First-principles data

1. CH<sub>3</sub>NH<sub>2</sub>* → CH<sub>2</sub>NH<sub>2</sub>* + H* on Mo(110): rev-vdW-DF2 (remark: not checked against measurements) ΔE of reaction with adsorbates at infinite separation -0.56 eV
2. NH<sub>2</sub>NH* → NH<sub>2</sub>N* + H* on Ru(10-15): r2SCAN+rVV10//rev-vdW-DF2 (remark: not checked against measurements) ΔE of reaction with adsorbates at infinite separation -0.21 eV
3. BF<sub>3</sub>* → BF<sub>2</sub>* + F* on Rh(111): r2SCAN+rVV10//rev-vdW-DF2 (remark: not checked against measurements; the slab's lower magnetic state isn't used) ΔE of reaction with adsorbates at infinite separation 0.79 eV
4. amorphous SiO<sub>2</sub> with 4.1 OH groups per square nanometer, reaction O-H* + (O)2AlMe* → (O)3Al* + CH4 (later ligand exchange; following O-H* + AlMe3 → O-AlMe2* + CH4 and then O-H* + O-AlMe2* → (O)2AlMe* + CH4; the grafted Al is bonded to two O and one OH of the surface), periodic surface cell, 1.45 nm²: ωB97M-V//r2SCAN+rVV10 with a CCSD(T) cluster correction (remark: not checked against measurements; one patch of a glass that a learned potential made) ΔE<sub>rxn</sub> (separated products) 0.03 eV
5. reaction WCp2* + O* → W(cyclo[CCHCHCHCH])(Cp)* + OH* on W(110): rev-vdW-DF2 (remark: this method puts whole depositions too far uphill) ΔE of reaction with adsorbates at infinite separation 0.56 eV
6. amorphous HfO<sub>2</sub> surface bearing 6.7 OH groups per nm², reaction O-H* + HfI4 → O-HfI3* + HI at a full inhibitor layer of bis(dimethylamino)dimethylsilane (bound by SiMe2(NMe2)2 + H* → SiC4H12N* + C2H7N; 1.7 per nm²), less one molecule per cell,, simulation cell cross-section 1.19 nm²: HSE06-D3(BJ)//r2SCAN+rVV10 (remark: not checked against measurements; one patch of a glass that a learned potential made; other bonds change too) reaction energy to the adsorbed products, relative to the separated reactants -2.86 eV, reaction energy between isolated reactants and isolated products -2.17 eV